Simulation summary

With r2SCAN+SOC, we obtain for ScRhPb (Pnma, #62) an enthalpy of formation of -0.60 eV/atom.
Calculations on MgZrRuRh (P-43m) with HSE (remark: doubtful: it includes the strain energy of another functional's geometry) yield an enthalpy of formation of -0.74 eV/atom.
Calculations on CuAlF₄ (P4̄3m, #215) with LDA yield an enthalpy of formation of -2.60 eV/atom.
Calculations on Np₂Rh₂Sn (P4/mbm, #127) with rVV10 yield an enthalpy of formation of -0.52 eV/atom.
Calculations on Ir₈Li₃MgGe₄ (I4/mmm, #139) with PET-OMAD-S (machine-learned potential) yield an enthalpy of formation of -0.24 eV/atom.
Calculations on TaWIr6 (P-6m2) with SevenNet-0 (machine-learned potential) yield an enthalpy of formation of -0.49 eV/atom.
Calculations on BaCu₃O₄ (Cmmm, #65) with GGA-PBEsol yield an enthalpy of formation of -1.17 eV/atom.
Calculations on ZnSnGePAs (P1) with HSE yield an enthalpy of formation of -0.07 eV/atom.
With r²SCAN, we obtain for Sc₄YN₅ (I4/m, #87) an enthalpy of formation of -2.13 eV/atom.
With HSE, we obtain for MnZnB (Cmmm, #65) (remark: doubtful: it relaxed to a cell whose proportions differ from the given one's by over 8%) an enthalpy of formation of 0.09 eV/atom.
Calculations on SnSi₃S₈ (C2, #5) with r²SCAN yield an enthalpy of formation of -0.69 eV/atom.
Calculations on In5N2Sb3 (Immm) with GGA-PBEsol yield an enthalpy of formation of 0.30 eV/atom.
Calculations on CsHg (Pm3̄m, #221) with MACE-MPA-0 (machine-learned potential) yield an enthalpy of formation of -0.20 eV/atom.
Calculations on TaW5Re (Fmm2) with HSE yield an enthalpy of formation of 0.00 eV/atom.
Calculations on V5Au7 (C2/m) with MACE-MPA-0 (machine-learned potential) yield an enthalpy of formation of 0.05 eV/atom.
Calculations on Y₂Pt₆Al (C2/m, #12) with r²SCAN yield an enthalpy of formation of -1.17 eV/atom.
Calculations on C10H10F2CdN6O2 (P-1) with r2SCAN+D3(BJ) (remark: doubtful: it includes the strain energy of another functional's geometry) yield an enthalpy of formation of -0.42 eV/atom.
Calculations on CoNi₃Cu₄ (Cmm2, #35) with HSE (remark: doubtful: the cell isn't fully relaxed) yield an enthalpy of formation of 0.00 eV/atom.
Calculations on TaW₂Mo₅ (P4₂/mmc, #131) with TPSS yield an enthalpy of formation of -0.07 eV/atom.
Calculations on Cu₄Zn₂SiGeSe₄Te₄ (Amm2, #38) with r²SCAN yield an enthalpy of formation of -0.32 eV/atom.
With r2SCAN+D3(BJ), we obtain for C10H6Te2 (P-1) an enthalpy of formation of 0.14 eV/atom.
Calculations on Na₃PSe₄ (Pmn2₁, #31) with GGA-PBEsol yield an enthalpy of formation of -0.66 eV/atom.
Calculations on PtNi3S6 (R-3) (R-3 order with 50% unlike pairs) with r²SCAN yield an enthalpy of formation of -0.38 eV/atom.
With HSE, we obtain for Ba₂PtCoSb₂ (P6̄m2, #187) (remark: doubtful) an enthalpy of formation of -0.91 eV/atom.